Compound	Symmetry	System	Functional	Work function Φ [eV]
CuNi9Ta2	C2/m	(13-2) surface plane, no spin	r2SCAN meta-GGA	4.84